{"compound": "SnMo3Te8", "system": "isolated sheet", "method": "r2SCAN+rVV10", "electronic density of states near the Fermi level (within about 0.2 eV) [states/eV per atom]": 0.385}
{"compound": "GeSi2N4", "space_group": "P2_1/m", "system": "biaxially strained by -1% in the (001) plane", "method": "DFT (LDA)", "a-axis lattice constant [angstrom]": 7.614, "unit cell dimension b [angstrom]": 2.917, "c-axis length [angstrom]": 7.749, "density ρ [g/cm3]": 4.086, "avg. NN distance rNN [angstrom]": 1.733, "distance from silicon to the closest atom in its first coordination shell [angstrom]": 1.716}
{"compound": "NbAlO4", "space_group": "I4_1/a", "method": "DFT-PBE", "formation energy per atom [eV per atom]": -2.77}
{"compound": "Al3P2As", "space_group": "Imm2", "system": "+2% strain applied along the [001] axis", "method": "GFN1-xTB (tight binding)", "volume [Å^3/atom]": 21.6}
{"compound": "La2FeAlO6", "space_group": "C2/m", "method": "DFT-PBEsol", "magnetization M [μB/atom]": 0.50}
{"compound": "BiCuSbCl", "space_group": "P3m1", "system": "under 1 GPa pressure", "method": "PBE+D3(BJ)", "a-axis lattice constant [angstrom]": 3.985, "c-axis length [angstrom]": 8.270, "density ρ [g/cm3]": 6.272, "avg. NN distance rNN [angstrom]": 2.544, "distance from chlorine to the closest atom in its first coordination shell [angstrom]": 2.375, "longest Cl–X distance (X = first-shell neighbor) [angstrom]": 2.375}
{"compound": "Al2CS", "space_group": "R3m", "method": "SevenNet-l3i5+D3(BJ) (machine-learned potential)", "lowest zone-center optical phonon frequency (negative if imaginary) [cm-1]": 134.6}
{"compound": "ordered Ta0.2Nb0.8N", "space_group": "P-6m2", "system": "biaxially strained by -1.2% in the (11-20) plane", "method": "DFT-PBE", "electronic density of states near the Fermi level (within about 0.2 eV) [states/eV per atom]": 0.098}